Calculated properties

Crystal; Case; Method; Average QTAIM atomic charge of Sr [e]; Average QTAIM atomic charge of Hf [e]; Average QTAIM atomic charge of Zr [e]; Average QTAIM atomic charge of W [e]; Average QTAIM atomic charge of O [e]
antipolar orthorhombic (Pbca) Hf0.5Zr0.5O2 with Sr on 3.12% of the cation sites and W on 3.12% of the cation sites; stress-free, one quasi-random Hf15Zr15SrWO64 cell; r2SCAN+rVV10; 1.59; 2.73; 2.69; 3.14; -1.34